Simulation summary

With DFT (r2SCAN), we obtain for an O atom (bonded to 1 In, 1 Ga and 2 Zn; 3.35 Å from the defect) at an O vacancy holding one H (charge +1; as H on metal; the missing O was bonded to 2 In and 1 Zn; nearest metals In at 1.9 Å, In at 2.0 Å, In at 3.2 Å, Zn at 3.4 Å and In at 3.4 Å) in low-density a-InGaZnO4 (ρ = 5.53 g/cm³) (remark: such values missed their lab check; a learned potential made the glass; includes a lasting rearrangement of the glass; the sign means little, as η is near 1) a ¹⁷O quadrupole coupling constant (C_Q) of -2.67 MHz and a ηQ of 0.92.